r2SCAN+U run on TiV2O6 [P42/mnm] finished: ΔEf = -2.7 eV per atom
r2SCAN+rVV10 run on ZrRhCuSn [F-43m] finished: ΔEf = -0.6 eV per atom
r²SCAN run on NiPdCu₆Be [I4mm] finished: ΔEf = -0.1 eV per atom
HSE run on ZnBeS2 [P-4m2] finished: ΔEf = -1.0 eV per atom
r2SCAN+U run on CuBe₄O₅ [C2] finished: ΔEf = -2.5 eV per atom
r²SCAN run on wurtzite ZnS [P6₃mc] finished: ΔEf = -1.0 eV per atom; vs expt.: ZnS (phase not stated): formation enthalpy -205.98 kJ/mol (298.15 K)
r²SCAN run on Zn₄Si [I4/m] finished: ΔEf = 0.2 eV per atom
r2SCANh run on NdPaO4 [I41/amd] finished: ΔEf = -4.0 eV per atom